First-principles data

We ran r²SCAN on LiF (lithium fluoride) [Fm-3m] (under [110] uniaxial tensile stress) (remark: past the first instability in r2SCAN) and found that its true stress at 15% elongation is 12.8 GPa, its true stress at 17.5% elongation is 13.7 GPa, its true stress at 20% elongation is 14.2 GPa, its true stress at 22.5% elongation is 14.6 GPa, its true stress at 25% elongation is 14.8 GPa and its true stress at 27.5% elongation is 14.8 GPa.